reaction Mo(CH2CHCHCH2)2* + O* → Mo(CH2CHCHCH2)* + CH2CHCH(CH2)O* on the Mo(110) surface by optB88-vdW//rev-vdW-DF2 (remark: the same calculation in rev-vdW-DF2 missed its lab check; a lower path, on which other bonds change too, may exist; the barrier may be too low, as DFT didn't follow the whole path; the barrier may be far too high, as the path may not begin at the reactant's lowest pose) -> activation energy E_a (reference: reactants adsorbed separately) 2.86 eV
Ti(N(CH3)2)2Cl2* + AlH2* → Ti(N(CH3)2)2Cl* + AlH2Cl* on the Al-terminated Al3Ti(110) surface by r²SCAN+rVV10//rev-vdW-DF2 (remark: the same calculation in rev-vdW-DF2 missed its lab check) -> activation energy E_a (reference: reactants adsorbed separately) 0.53 eV
reaction Rh(acac)(CO)2* + O* → Rh(CO)2* + CH3C(O)2CHC(CH3)O* on Rh(211), acac: acetylacetonate by optB88-vdW//rev-vdW-DF2 (remark: the same calculation in rev-vdW-DF2 missed its lab check) -> activation energy E_a (reference: reactants adsorbed separately) 1.96 eV
reaction CHCCHCCCHCHO* + O* → CHCCHCCCHCO* + OH* on the Ru(10-11) surface by r²SCAN+rVV10//rev-vdW-DF2 (remark: the same calculation in rev-vdW-DF2 missed its lab check; a lower path, on which other bonds change too, may exist; the barrier may be far too high, as the path may not begin at the reactant's lowest pose) -> activation energy E_a (reference: reactants adsorbed separately) 1.72 eV
reaction TiF* + H* → Ti* + HF* on Al-terminated γ-TiAl(110) by optB88-vdW//rev-vdW-DF2 (remark: the same calculation in rev-vdW-DF2 missed its lab check; the saddle is only one stage's, and another may be higher; DFT didn't follow the whole path; the top lies below the separated reactants or products) -> activation energy E_a (reference: reactants adsorbed separately) 2.54 eV
MoCl4(a) + Si(a) → MoCl3(a) + SiCl(a) on tetragonal MoSi2(112) (Si-terminated) by RPBE//rev-vdW-DF2 (remark: the surface itself rearranges) -> activation energy E_a (reference: reactants adsorbed separately) 0.83 eV
the reaction CH3C(O)CC(CH2)O* + O* → CH3C(O)CC(CH)O* + OH* on Ir(211) by r²SCAN+rVV10//rev-vdW-DF2 (remark: the same calculation in rev-vdW-DF2 missed its lab check) -> activation energy E_a (reference: reactants adsorbed separately) 1.65 eV
surface reaction WF6* + H* → WF5* + HF* on the Si-terminated (112) surface of tetragonal WSi2 by RPBE//rev-vdW-DF2 (remark: only an estimate, as no saddle converged; further bonds break past the saddle) -> activation energy E_a (reference: reactants adsorbed separately) 1.90 eV
Langmuir–Hinshelwood reaction between HfCl4* and H* giving HfCl3* and HCl* on Si-terminated HfSi(210) (axis convention b < c < a) by rev-vdW-DF2 (remark: this method missed its lab check; a reactant or product has no intact minimum) -> activation energy E_a (reference: reactants adsorbed separately) 2.08 eV
surface reaction NH3* + I* ⟶ NH2* + HI* on the Al/Sc-terminated Al3Sc(111) slab by rev-vdW-DF2 (remark: this method missed its lab check) -> activation energy E_a (reference: reactants adsorbed separately) 1.62 eV
reaction MoO2Br2* + Si* → MoO2Br* + SiBr* on Si-terminated Mo3Si(110) by rev-vdW-DF2 (remark: this method missed its lab check; the saddle has no imaginary mode on a rigid slab; the barrier may be too low, as DFT didn't follow the whole path) -> activation energy E_a (reference: reactants adsorbed separately) 1.00 eV
the reaction acac* + CH3CH2OH* → Hacac* + CH3CH2O* on Ni(111), Hacac: acetylacetone (enol), acac: acetylacetonate by rev-vdW-DF2 (remark: this method missed its lab check; a lower minimum lies just before the saddle) -> activation energy E_a (reference: reactants adsorbed separately) 0.11 eV
the reaction Mo(NH2)(Cp)* + H* → Mo(NH2)* + CpH* on Mo/N-terminated β-Mo2N(001) by rev-vdW-DF2 (remark: this method missed its lab check; only an estimate, as no saddle converged) -> activation energy E_a (reference: reactants adsorbed separately) 2.26 eV
H2* + Cl* → HCl* + H* on Cu(111) by RPBE//rev-vdW-DF2 -> activation energy E_a (reference: reactants adsorbed separately) 1.09 eV
step in which adsorbed AlH(CH3)2 and adsorbed TaI5 react to give adsorbed AlH(CH3)2I and adsorbed TaI4 on Al-terminated Al3Ta(110) by rev-vdW-DF2 (remark: this method missed its lab check; only an estimate, as no saddle converged) -> activation energy E_a (reference: reactants adsorbed separately) 0.59 eV
the reaction TaNI2* + H* → TaNI* + HI* on N-terminated ε-TaN(10-11) by optB88-vdW//rev-vdW-DF2 (remark: the same calculation in rev-vdW-DF2 missed its lab check; only an estimate, as no saddle converged) -> activation energy E_a (reference: reactants adsorbed separately) 2.54 eV
AlH3Cl* + CoCl* → AlH2Cl* + CoHCl* step on the (110) surface of CoAl with mixed Al/Co termination by RPBE//rev-vdW-DF2 (remark: the program warned about an electronic state) -> activation energy E_a (reference: reactants adsorbed separately) 1.34 eV
reaction Ni(EtCp)* + H* → Ni* + EtCpH* on Ni/Si-terminated NiSi(111), EtCpH: 1-ethylcyclopentadiene by rev-vdW-DF2 (remark: this method missed its lab check; the saddle is only one stage's, and another may be higher; DFT didn't follow the whole path) -> activation energy E_a (reference: reactants adsorbed separately) 2.00 eV
Br* + SiH4* → HBr* + SiH3* on Si-terminated C54-structured TiSi2(111) by optB88-vdW//rev-vdW-DF2 (remark: the same calculation in rev-vdW-DF2 missed its lab check; a pose with a barely broken bond is lower) -> activation energy E_a (reference: reactants adsorbed separately) 1.08 eV
reaction H2* + Cl* → HCl* + H* on Si-terminated TiSi(210) (axes b < c < a) by r²SCAN+rVV10//rev-vdW-DF2 (remark: the same calculation in rev-vdW-DF2 missed its lab check) -> activation energy E_a (reference: reactants adsorbed separately) 1.40 eV
elementary step H2O* + O* → 2OH* on CoSi2(110) with mixed Co/Si termination by r²SCAN+rVV10//rev-vdW-DF2 (remark: the same calculation in rev-vdW-DF2 missed its lab check) -> activation energy E_a (reference: reactants adsorbed separately) 0.16 eV
reaction Ti(CH3CH(CH3)O)4(NH2)* + H* → Ti(CH3CH(CH3)O)3(NH2)* + CH3CH(CH3)OH* on N/Ti-terminated TiN(100) by r²SCAN+rVV10//rev-vdW-DF2 (remark: the same calculation in rev-vdW-DF2 missed its lab check; the saddle is only one stage's, and another may be higher; the barrier may be too low, as DFT didn't follow the whole path; DFT didn't follow the whole path) -> activation energy E_a (reference: reactants adsorbed separately) 1.76 eV
the reaction W(CH3)* + H* → W* + CH4* on W(110) by rev-vdW-DF2 (remark: this method missed its lab check; only an estimate, as no saddle converged) -> activation energy E_a (reference: reactants adsorbed separately) 0.82 eV
reaction Rh(Me-amd)(CO)2* + H* → Rh(CO)2* + HMe-amd* on Si-terminated MnP-type RhSi(011) (axes b < a < c), HMe-amd: N,N'-dimethylacetamidine, Me-amd: N,N'-dimethylacetamidinate by RPBE//rev-vdW-DF2 -> activation energy E_a (reference: reactants adsorbed separately) 0.53 eV
reaction CH2C(O)CHC(CH)O* + O* → CH2C(O)CHC(C)O* + OH* on the Co(0001) surface by RPBE//rev-vdW-DF2 -> activation energy E_a (reference: reactants adsorbed separately) 1.48 eV
surface reaction NH3* + O* → NH2* + OH* on the Si-terminated TaSi2(10-12) surface by RPBE//rev-vdW-DF2 (remark: the surface itself rearranges; the barrier may be too low, as DFT didn't follow the whole path) -> activation energy E_a (reference: reactants adsorbed separately) 0.74 eV
reaction Si2H6* + Br* → SiH3SiH2* + HBr* on Si-terminated ZrSi2(021) (axes c < a < b) by optB88-vdW//rev-vdW-DF2 (remark: the same calculation in rev-vdW-DF2 missed its lab check; a pose with a barely broken bond is lower; probably too high; only an estimate, as no saddle converged) -> activation energy E_a (reference: reactants adsorbed separately) 1.03 eV
formation of Ni(TMEDA)Cl* and AlH3Cl* from Ni(TMEDA)Cl2* and AlH3* over Al/Ni-terminated NiAl(110), tmeda: tetramethylethylenediamine by rev-vdW-DF2 (remark: this method missed its lab check; the saddle has no imaginary mode on a rigid slab; further bonds break past the saddle) -> activation energy E_a (reference: reactants adsorbed separately) 0.03 eV
surface reaction IrCl(ads) + H(ads) → Ir(ads) + HCl(ads) on Si-terminated IrSi(011) (b < a < c setting) by RPBE//rev-vdW-DF2 (remark: only an estimate, as no saddle converged) -> activation energy E_a (reference: reactants adsorbed separately) 1.59 eV